Simulation summary

With Boltzmann equation in PET-MAD, on a structure that the potential relaxed and DFT didn't, we obtain for Na$_2$AgAuO$_2$ [Fmmm] (temperature: 300) a relative coherence contribution to the lattice thermal conductivity at 300 K (BTE, machine-learned potential) of 4 %, a fraction of the scattering of heat-carrying phonons arising from four-phonon (4ph) processes at 300 K in a Boltzmann transport calculation with a machine learning interatomic potential (MLIP) of 12 % and a thermal-conductivity-weighted median phonon mean free path at 300 K from the BTE with a machine-learning interatomic potential of 29.3 nm.
With Boltzmann equation in PET-MAD, on a structure that the potential relaxed and DFT didn't, we obtain for SrBeF4 [P21/c] (temperature: 300) a relative coherence contribution to the lattice thermal conductivity at 300 K (BTE, machine-learned potential) of 47 %, a fraction of the scattering of heat-carrying phonons arising from four-phonon (4ph) processes at 300 K in a Boltzmann transport calculation with a machine learning interatomic potential (MLIP) of 15 % and a thermal-conductivity-weighted median phonon mean free path at 300 K from the BTE with a machine-learning interatomic potential of 2.0 nm.
Calculations on SrAl2GeO6 [Cmcm] (temperature: 300) with Boltzmann equation in PET-MAD, on a structure that the potential relaxed and DFT didn't yield a relative coherence contribution to the lattice thermal conductivity at 300 K (BTE, machine-learned potential) of 3 %, a fraction of the scattering of heat-carrying phonons arising from four-phonon (4ph) processes at 300 K in a Boltzmann transport calculation with a machine learning interatomic potential (MLIP) of 3 % and a thermal-conductivity-weighted median phonon mean free path at 300 K from the BTE with a machine-learning interatomic potential of 30.4 nm.
With Boltzmann equation in PET-MAD, on a structure that the potential relaxed and DFT didn't, we obtain for NaScS2 [R-3m] (temperature: 300) a relative coherence contribution to the lattice thermal conductivity at 300 K (BTE, machine-learned potential) of 2 %, a fraction of the scattering of heat-carrying phonons arising from four-phonon (4ph) processes at 300 K in a Boltzmann transport calculation with a machine learning interatomic potential (MLIP) of 14 % and a thermal-conductivity-weighted median phonon mean free path at 300 K from the BTE with a machine-learning interatomic potential of 13.9 nm.
With Boltzmann equation in PET-MAD, on a structure that the potential relaxed and DFT didn't, we obtain for BaSiTe3 [Pnma] (temperature: 300) a relative coherence contribution to the lattice thermal conductivity at 300 K (BTE, machine-learned potential) of 23 %, a fraction of the scattering of heat-carrying phonons arising from four-phonon (4ph) processes at 300 K in a Boltzmann transport calculation with a machine learning interatomic potential (MLIP) of 21 % and a thermal-conductivity-weighted median phonon mean free path at 300 K from the BTE with a machine-learning interatomic potential of 5.4 nm.
Calculations on NaLi$_2$PS$_4$ [I$\bar{4}$2m] (temperature: 300) with Boltzmann equation in PET-MAD, on a structure that the potential relaxed and DFT didn't yield a relative coherence contribution to the lattice thermal conductivity at 300 K (BTE, machine-learned potential) of 20 %, a fraction of the scattering of heat-carrying phonons arising from four-phonon (4ph) processes at 300 K in a Boltzmann transport calculation with a machine learning interatomic potential (MLIP) of 28 % and a thermal-conductivity-weighted median phonon mean free path at 300 K from the BTE with a machine-learning interatomic potential of 4.0 nm.
With Boltzmann equation in PET-MAD, on a structure that the potential relaxed and DFT didn't, we obtain for BaPt$_2$S$_4$ [Pnma] (temperature: 300) a relative coherence contribution to the lattice thermal conductivity at 300 K (BTE, machine-learned potential) of 2 %, a fraction of the scattering of heat-carrying phonons arising from four-phonon (4ph) processes at 300 K in a Boltzmann transport calculation with a machine learning interatomic potential (MLIP) of 5 % and a thermal-conductivity-weighted median phonon mean free path at 300 K from the BTE with a machine-learning interatomic potential of 42.7 nm.
Calculations on CsSbO$_2$ [C2/c] (temperature: 300) with Boltzmann equation in PET-MAD, on a structure that the potential relaxed and DFT didn't yield a relative coherence contribution to the lattice thermal conductivity at 300 K (BTE, machine-learned potential) of 8 %, a fraction of the scattering of heat-carrying phonons arising from four-phonon (4ph) processes at 300 K in a Boltzmann transport calculation with a machine learning interatomic potential (MLIP) of 20 % and a thermal-conductivity-weighted median phonon mean free path at 300 K from the BTE with a machine-learning interatomic potential of 8.4 nm.
Calculations on Li$_2$B$_2$S$_5$ [Cmcm] (temperature: 300) with Boltzmann equation in PET-MAD, on a structure that the potential relaxed and DFT didn't yield a relative coherence contribution to the lattice thermal conductivity at 300 K (BTE, machine-learned potential) of 9 %, a fraction of the scattering of heat-carrying phonons arising from four-phonon (4ph) processes at 300 K in a Boltzmann transport calculation with a machine learning interatomic potential (MLIP) of 12 % and a thermal-conductivity-weighted median phonon mean free path at 300 K from the BTE with a machine-learning interatomic potential of 17.1 nm.
Calculations on Zn$_2$As$_2$Te [P222$_1$] (temperature: 300, grain: 50) with Boltzmann equation in PET-MAD, on a structure that the potential relaxed and DFT didn't yield a relative coherence contribution to the lattice thermal conductivity at 300 K (BTE, machine-learned potential) of 2 %, a fraction of the scattering of heat-carrying phonons arising from four-phonon (4ph) processes at 300 K in a Boltzmann transport calculation with a machine learning interatomic potential (MLIP) of 8 %, a thermal-conductivity-weighted median phonon mean free path at 300 K from the BTE with a machine-learning interatomic potential of 101.5 nm and an average lattice thermal conductivity at 300 K for a grain size of 50 nm (BTE, machine-learning potential) of 2.12 W/m-K.
With Boltzmann equation in PET-MAD, on a structure that the potential relaxed and DFT didn't, we obtain for Ca$_3$SeF$_4$ [P4/mmm] (temperature: 300) a relative coherence contribution to the lattice thermal conductivity at 300 K (BTE, machine-learned potential) of 6 %, a fraction of the scattering of heat-carrying phonons arising from four-phonon (4ph) processes at 300 K in a Boltzmann transport calculation with a machine learning interatomic potential (MLIP) of 11 % and a thermal-conductivity-weighted median phonon mean free path at 300 K from the BTE with a machine-learning interatomic potential of 7.4 nm.
With Boltzmann equation in PET-OMat, on a structure that the potential relaxed and DFT didn't, we obtain for Cs2UO4 [I4/mmm] (temperature: 300) a relative coherence contribution to the lattice thermal conductivity at 300 K (BTE, machine-learned potential) of 6 %, a fraction of the scattering of heat-carrying phonons arising from four-phonon (4ph) processes at 300 K in a Boltzmann transport calculation with a machine learning interatomic potential (MLIP) of 11 % and a thermal-conductivity-weighted median phonon mean free path at 300 K from the BTE with a machine-learning interatomic potential of 10.3 nm.